Calculated properties

At the transition-state theory with Eckart tunneling on PBE0-D3(BJ)//ωB97X-D3(BJ) level, the gas-phase silylation AlH(CH3)2 + SiH2Cl2 → AlH(SiHCl2)(CH3) + CH4 (remark: not checked against measurements) shows a log10 rate constant (cm3 molecule-1 s-1, 100 °C, high-P limit) of -28.1, a log10 rate constant (cm3 molecule-1 s-1, 200 °C, high-P limit) of -25.3, a log10 rate constant (cm3 molecule-1 s-1, 300 °C, high-P limit) of -23.4 and a log10 rate constant (cm3 molecule-1 s-1, 400 °C, high-P limit) of -22.0.

At the r²SCAN level, an O atom (bonded to 2 In and 2 Ga; 3.95 Å from the defect) at interstitial H (charge -1; as a hydroxyl; nearest metals Ga at 2.4 Å, Ga at 2.7 Å, In at 2.7 Å, Ga at 2.9 Å and Ga at 3.6 Å) in amorphous indium-gallium oxide (1:5 In:Ga) (remark: such values missed their lab check; a learned potential made the glass; metals trap two of the electrons, and in HSE06 such forms are almost never as stable as charge +1; includes a lasting rearrangement of the glass; the sign means little, as η is near 1) shows an oxygen-17 quadrupolar coupling C_Q of -4.17 MHz and an asymmetry parameter of the nuclear quadrupole interaction of 0.96.

At the PBEsol on rescaled r2SCAN geometries level, a freestanding 1.82 nm thick membrane with (100) surface orientation, made of cubic Ta (tantalum metal) (No. 229) (11 atomic layers, 300 K, current along [001]) (remark: not checked against measurements) shows a ballistic conductance divided by width (G_b/W) of 28.8 G₀/nm, a ballistic conductance normalised to cross-sectional area of 1.24 ×10¹⁵ S/m², an area-normalized ballistic conductance relative to bulk of 0.669 and a conductivity relative to bulk at the same constant relaxation time of 0.541.

At the r2SCAN+rVV10 level, charge-compensated La/Al co-doped polar orthorhombic HfO2 (Pca2_1) with La on 3.12% and Al on 3.12% of cation sites and vacancies on 1.56% of O sites (stress-free, one quasi-random Hf30LaAlO63 cell) shows a mean Born charge of lanthanum of 4.24 e, a mean Born charge of hafnium of 5.17 e, a mean Born charge of aluminum of 3.37 e and a mean Born charge of oxygen of -2.58 e.

According to HSE06 ΔSCF, a Si atom (bonded to 3 C at 1.81 Å; 0.0 Å from the defect's centre; 1.1 Å into the 4H-SiC from the interface at the Si face (0001) of 4H-SiC) at a Si dangling bond (backed by three C) (charge +1; 1.1 Å into the 4H-SiC from the interface at the Si face (0001) of 4H-SiC) in a stack of SiO2/4H-SiC stack with (0001) and (000-1) interfaces (model 2) (remark: atoms' shifts narrowly missed their lab check; one small model of the interface; the frozen core made Si's shifts 12% too large in test molecules) has a defect-induced shift in the Si 2p binding energy of the same atom of 1.91 eV.

At the PBE0-D3(BJ)//ωB97X-D3(BJ) level, the gas-phase dissociative electron attachment e⁻ + Sb(SiMe3) → Sb⁻ + SiMe3 (remark: not checked against measurements) shows an E_th (thermochemical, 0 K) of 1.29 eV.

At the optB88-vdW//rev-vdW-DF2 level, BBB/NiAl(110) with mixed Al/Ni termination (remark: the same calculation in rev-vdW-DF2 missed its lab check) shows an E_form using BH3 gas and H2 gas as references of -0.88 eV.

According to r²SCAN, a boron atom occupying a phosphorus lattice site in zinc-blende aluminium phosphide (remark: this charge state isn't settled) has a d_NN(B–Al) at q = 0 of 2.15 Å and a Δr(B) from the lattice site, q = 0 of 0.07 Å.

At the r2SCAN ΔSCF on r2SCAN+rVV10 geometries level, an N atom (in a molecule with no bond to the surface; bonded to 2 C and Sn) of intact adsorbed Sn(NMe2)4 on SiO2(101) (α-cristobalite, single SiOH: 4.9 nm⁻²) (coverage 0.61 per nm²) (remark: its lab check passed, but had no case like this) shows a N 1s BE (vs. E_vac of the adsorbate-free surface, one-point calibration to experiment) of 404.26 eV.

According to harmonic transition-state theory on optB88-vdW//rev-vdW-DF2, the HCOOH* + O* → HCOO* + OH* step on the (110) surface of Mo (remark: the same calculation in rev-vdW-DF2 missed its lab check on barriers) has a log₁₀(k_1/s⁻¹), forward step, per site with θ = 1 for each adsorbed reactant, T = 200 °C of 10.4, a log₁₀(k_1/s⁻¹), forward step, per site with θ = 1 for each adsorbed reactant, T = 300 °C of 10.8, a log₁₀(k_1/s⁻¹), forward step, per site with θ = 1 for each adsorbed reactant, T = 400 °C of 11.1 and a log₁₀(k_−1/s⁻¹), reverse step, per site with θ = 1 for each reacting adsorbate, T = 300 °C of 10.7.

According to r2SCAN+rVV10//rev-vdW-DF2, the dissociation of adsorbed CHCHCHCO into adsorbed CHCHCHC and O on Cu(111) (remark: the same calculation in rev-vdW-DF2 missed its lab check) has an activation energy from the adsorbed reactant of 1.47 eV.

According to r²SCAN, Ir (Fm-3m) (in tension along [210], other stresses relaxed) has an E (small strain) of 564 GPa.

At the LAK on r2SCAN geometries level, an O atom (bonded to 2 In and 1 Ga; 3.55 Å from the defect) at an O vacancy (charge +2; the missing O was bonded to 1 In, 1 Ga and 2 Zn; nearest metals Zn at 2.3 Å, Zn at 2.3 Å, Ga at 2.9 Å, Ga at 3.2 Å and In at 3.7 Å) in amorphous InGaZnO_x (In/Ga/Zn molar ratio 4/2/3) (remark: such values missed their lab check; a learned potential made the glass; includes a lasting rearrangement of the glass) shows an oxygen-17 quadrupolar coupling C_Q of 5.48 MHz.

At the HISS level, nitrogen substituting for oxygen in amorphous gallium zinc oxide with Ga:Zn = 2:1 (at an O site originally bonded to Ga at 1.85 Å, Ga at 1.90 Å, Ga at 1.90 Å) (remark: a learned potential made the glass; not checked against measurements, and a related check on crystals missed; one site in one model) shows a reaction energy for filling the oxygen vacancy with ½N2 (charge state 0 → -1, Fermi level at the CBM, negative if favorable) of -1.41 eV and a reaction energy for filling the oxygen vacancy with ½N2 (charge state +2 → -1, Fermi level at the CBM, negative if favorable) of -3.59 eV.

According to ωB97M-V//ωB97X-D3(BJ), the gas-phase dissociation HfCl4(OMe2)⁺ → HfCl3(OMe2) + Cl⁺ (remark: not checked against measurements) has a D(0 K) of 8.29 eV.

According to r2SCAN ΔSCF on r2SCAN+rVV10 geometries, a surface Zn atom (bonded to 3 O, and to O of the adsorbate; 1.6 Å below the adsorbate-free surface's top heavy atom) beside intact adsorbed CoCp(CO)2 on bare non-crystalline InGaZnO4 (coverage 0.86 per nm²) (remark: its lab check passed, but had no case like this; one small patch, and a learned potential made the glass; its calibration, in a metal, may not carry over; a bond of the surface opens) has a Zn 2p3/2 BE (vs. E_vac of the adsorbate-free surface, one-point calibration to experiment) of 1027.37 eV.

At the rev-vdW-DF2 level, scission of surface-bound CHCHCHC into surface-bound CHCHC and CH on Ru(0001) predosed with O to 11.8 atoms/nm² (1.02 nm² cell) shows a C–C separation in the transition state of the bond undergoing scission of 1.90 Å, an absolute value of the transition-state imaginary frequency, frozen slab of 490 1/cm, a Bader charge on the adsorbate in the transition state (net) of -0.63 e and a ZPE correction to the forward barrier of -0.07 eV.

At the HSE06 ΔSCF on r2SCAN+rVV10 geometries level, a C atom (in C3H7Cl2Si; bonded to 3 H and C) of the adsorbed product of the step O-H* + Si(nPr)Cl3 → O-Si(nPr)Cl2* + HCl on hydroxyl-terminated α-Al2O3(0001) at a bridging OH coverage of 15.3 nm⁻² (coverage 0.73 per nm²) (remark: its lab check passed, but had no case like this; the product may have lower forms) shows a C 1s BE (vs. E_vac of the adsorbate-free surface, one-point calibration to experiment) of 289.05 eV.

At the RPBE//r2SCAN+rVV10 level, H2 adsorbed on bare TiSi2(001) in the C54 phase (1.57 nm² cell) (remark: not checked against measurements; the slab has a lower form) shows a molecular adsorption energy (negative if bound) of -0.17 eV.

At the rev-vdW-DF2 with spin-orbit coupling level, an antiparallel bilayer of WS2 on MoS2 in AbA BaB stacking (sites lettered from the bottom, anions in capitals, strained to a common lattice, doped by two symmetric gates, carriers at 300 K, atoms held fixed, steps are vacuum above minus below, each extrapolated to the plane midway between the outermost atoms) (remark: the same calculation in r2SCAN+rVV10 missed its lab check) shows a potential step ΔV at 3×10¹³ cm⁻² hole doping of 80.8 mV, a potential step ΔV at 1×10¹³ cm⁻² hole doping of 51.1 mV, a potential step ΔV at 0.3×10¹³ cm⁻² hole doping of 39.1 mV, a potential step at charge neutrality of 33.6 mV, an electrostatic potential step at n_e = 0.3×10¹³ cm⁻² of 50.1 mV and an electrostatic potential step at n_e = 1×10¹³ cm⁻² of 77.4 mV.

At the ωB97M-V//ωB97X-D3(BJ) level, the gas-phase dissociation Et2S → CH3CH2S + C2H5 (parent molecule: diethyl sulfide) (remark: not checked against measurements) shows a dissociation energy at 0 K of 3.04 eV.

At the scalar-relativistic MP2 level, an isolated In⁰–Hf⁰ atom pair (lowest electronic state found, relative to the separate atoms) (remark: not checked against measurements; lacks spin-orbit coupling, which matters here) shows a V(r = 1.1 Å) of 167.8 eV, a V(r = 1.2 Å) of 110.2 eV, a V(r = 1.3 Å) of 73.24 eV, a V(r = 1.4 Å) of 49.12 eV, a V(r = 1.5 Å) of 33.22 eV and a V(r = 1.6 Å) of 22.46 eV.

At the r2SCAN+rVV10//rev-vdW-DF2 level, TiF adsorbed on an aluminum-terminated γ-TiAl(110) slab (remark: the same calculation in rev-vdW-DF2 missed its lab check; the energy of spin polarization is rev-vdW-DF2's; the slab's lower magnetic state isn't used) shows a ΔE_f (vs. Ti(s), HF(g), H2(g)) of -1.76 eV.

According to harmonic transition-state theory on RPBE//rev-vdW-DF2, the dissociation of SiCl3N(C(CH3)(NCH3))(CH3)* into SiCl2N(C(CH3)(NCH3))(CH3)* and Cl* on the Si-terminated (011) surface of MnP-type RhSi (axes b < a < c) (remark: the saddle is mainly another motion than the bond's breaking) has a log₁₀(k_−1/s⁻¹), reverse step, per site with θ = 1 for each reacting adsorbate, T = 300 °C of -6.5 and a log10 of the probability of reaction per surface impingement from the gas at 300 °C of -15.7.

According to LAK ΔSCF on r2SCAN geometries, an In atom (with a share of the trapped electrons; neighbours O at 2.16, 2.21 and 2.46 Å; nearest metal Ga at 3.00 Å; 1.43 Å from the defect) at an O vacancy (charge 0; the missing O was bonded to 3 In and 1 Ga; nearest metals In at 1.4 Å, Ga at 2.1 Å, In at 2.3 Å, In at 2.6 Å and Zn at 3.3 Å) in amorphous InGaZnO_x (In/Ga/Zn molar ratio 3/2/1) (remark: not checked against measurements; a learned potential made the glass; it may ionize in a larger cell) has an In 3d core-level shift (CLS) from the mean In binding energy in the pristine film of -0.36 eV.

According to rev-vdW-DF2, CH2C(OH)CHCO(ads) on Rh(111) has a ΔE_ZPE,ads of 0.03 eV, a net Bader charge of the adsorbate of -0.46 e, a work function change upon adsorption at one adsorbate per 1.01 nm² of -0.59 eV and a harmonic ν_max of the adsorbate of 3500 1/cm.

At the r²SCAN level, a Zn atom (neighbours O at 1.88 and 1.89 Å; nearest metal Zn at 2.48 Å; 2.3 Å from the defect) with the most spin in its sphere at an O vacancy (charge +1; the missing O was bonded to 1 In and 3 Zn; nearest metals Zn at 1.7 Å, Zn at 2.3 Å, Zn at 2.4 Å, In at 2.6 Å and Zn at 3.3 Å) in amorphous indium-zinc oxide (1:5 In:Zn) (remark: a learned potential made the glass; this form is never the stable one in HSE06) shows an atomic s spin population ρ_s in the PAW sphere of 0.070 electrons, an α minus β p-electron population in the atom's PAW sphere of 0.058 electrons and a d spin density integrated over the atom's PAW sphere of 0.008 electrons.

According to r2SCAN ΔSCF, a carbon atom occupying a sulfur lattice site paired with the tungsten vacancy in 2H-tungsten disulphide (No. 194) (2H polytype, at the measured lattice, charge 0, atom: S with 1 C at 1.80 Å and 2 W at 2.44 to 2.49 Å, 1.6 Å from the defect) (remark: such values missed their lab check, which had only other elements) has a S 2p core-level binding energy shift from the defect-free crystal of 1.05 eV, an initial-state contribution to the S 2p core-level shift relative to the perfect crystal of 0.99 eV and a final-state contribution to the S 2p core-level shift relative to the perfect crystal of 0.06 eV.

According to HSE06 + transition-state theory with r2SCAN prefactors, O-site vacancy in 1:1 In:Zn amorphous oxide (cation atomic ratio) (mean over sites) (remark: a learned potential made the glass; not checked against measurements) has a log10 of the vacancy hop rate (s⁻¹), lowest-barrier hop, charge state +2, 100 °C of 4.7, a log10 of the vacancy hop rate (s⁻¹), lowest-barrier hop, charge state +2, 250 °C of 6.9 and a log10 of the vacancy hop rate (s⁻¹), lowest-barrier hop, charge state +2, 400 °C of 8.3.

According to PBE0-D3(BJ), the gas-phase reaction Ag(thd) → Ag + thd (thd: 2,2,6,6-tetramethyl-3,5-heptanedionato) has an Ag-O bond length to the leaving ligand in the reactant of 2.169 Å, a total Wiberg-Mayer bond order to the leaving ligand of 0.49, a sum of Bader atomic charges over the leaving ligand in the reactant of -0.71 e and a D_e (frozen fragment geometries) of 278 kJ mol⁻¹.

At the CCSD(T)//ωB97X-D3(BJ) level, the gas-phase dissociation SiF2(OH) → SiF2 + OH (remark: not checked against measurements) shows a dissociation energy at 0 K of 3.40 eV.

According to ωB97X-D3(BJ), the gas-phase oxidative addition CoCp(CO) + CH4 → CoH(CH3)Cp(CO) (remark: a species has a lower, rearranged form; a species is a high-lying singlet, not what would really form) has a C–H distance in the product (broken bond) of 2.28 Å, a Mayer bond order between the formerly bonded C and H atoms in the product of 0.05, a distance between the newly bonded Co and C atoms in the product of 1.97 Å, a Mayer bond order of the new Co-C bond in the product of 0.95, a distance between the newly bonded Co and H atoms in the product of 1.44 Å and a Mayer bond order of the new Co-H bond in the product of 0.81.